Calculations on the complex formed by carbon at the oxygen position and germanium at the silicon position in alpha-quartz silica (space group P3221, #154) (charge -1, spin 1/2, about C1 symmetry, nucleus: C with 1 Si at 1.76 Å and 1 Ge at 1.82 Å, part of the defect and with the most spin) with DFT-HSE06 yield a ¹³C isotropic hyperfine parameter a_iso of 57.4 MHz, a dipolar ¹³C hyperfine coupling constant T (A∥ = a_iso + 2T) of 66.0 MHz, a Voronoi spin population of the atom of 0.818 electrons, a s-orbital spin population in the atom's PAW sphere of 0.021 electrons and a PAW-sphere p spin population of the atom of 0.366 electrons. Calculations on the complex formed by fluorine at the carbon position and nitrogen at the carbon position in 4H-silicon carbide (4H polytype, charge -1, spin 1/2, on the hexagonal site of C and the quasi-cubic site of C, about C1 symmetry, nucleus: C with 4 Si at 1.87 to 1.93 Å, 4.71 Å from the atom with the most spin) with r2SCAN on HSE06 geometries (remark: in a test radical the isotropic part was over 25% off the all-electron value) yield a ¹³C isotropic hyperfine parameter a_iso of 40.9 MHz and a dipolar ¹³C hyperfine coupling constant T (A∥ = a_iso + 2T) of 3.76 MHz. Calculations on chlorine on a lattice site in cubic diamond (carbon) (charge +1, spin 1, about C2v symmetry, nucleus: C with 4 C at 1.52 to 1.54 Å, 3.65 Å from the atom with the most spin, mean of 4 alike) with PBEsol on HSE06 geometries yield a ¹³C isotropic hyperfine parameter a_iso of 7.99 MHz, a dipolar ¹³C hyperfine coupling constant T (A∥ = a_iso + 2T) of 0.74 MHz and a Voronoi spin population of the atom of 0.012 electrons. With DD-PBE0 on HSE06 geometries, we obtain for the complex formed by carbon at the silicon position and a silicon vacancy in beta-silicon nitride (space group P63/m, #176) (charge 0, spin 1, about C1 symmetry, nucleus: C with 3 N at 1.28 to 1.43 Å, part of the defect, 3.46 Å from the atom with the most spin) (remark: the ground state is unsure) a ¹³C isotropic hyperfine parameter a_iso of -1.11 MHz, a dipolar ¹³C hyperfine coupling constant T (A∥ = a_iso + 2T) of 0.26 MHz and a Voronoi spin population of the atom of 0.000 electrons.